First-principles data

compound & system & method & remark & bonded C–H distance [Å] & C–C bond length to the adsorbate [Å] \\
\hline
(101)-oriented α-cristobalite SiO$_{2}$ with 4.9 × 10¹⁴ surface Si-CH$_{3}$ groups/cm² & surface C atom (bonded to 3 H, and to C of the adsorbate; 1.6 Å above the adsorbate-free surface's top heavy atom) beside reacted CO2 (turned into C2H3O2 (with CH3 from the slab, on Si)), coverage 0.61 per nm² & r2SCAN+rVV10 & other products may be lower & 1.09 & 1.50 \\